First-principles data

transition-state theory on r2SCAN+rVV10 gives MoOCl4 adsorbed on a full inhibitor layer of trimethoxy(propyl)silane (bound by Si(nPr)(OMe)3 + H* → SiC5H13O2* + CH4O; 2.8 per nm²) on amorphous SiO2 with 4.1×10¹⁴ OH/cm² (1.45 nm² cell, gas at 10 Pa) (remark: not checked against measurements; one patch of a glass that a learned potential made; the slab has a lower form; with estimated vibrations) a log10 of the equilibrium fractional coverage by the intact molecule, ignoring reactions (400 °C) of -9.6.
transition-state theory on HSE06-D3(BJ)//r2SCAN+rVV10 predicts that MoCl5 adsorbed on a full inhibitor layer of bis(dimethylamino)dimethylsilane (bound by SiMe2(NMe2)2 + H* → SiC4H12N* + C2H7N; 2.3 per nm²), less one molecule per cell, on hydroxylated m-ZrO2(-111) with 4.5 bridging OH/nm² (1.33 nm² cell, gas at 10 Pa) (remark: not checked against measurements; with estimated vibrations) has a log10 of the equilibrium fractional coverage by the intact molecule, ignoring reactions (400 °C) of 0.0.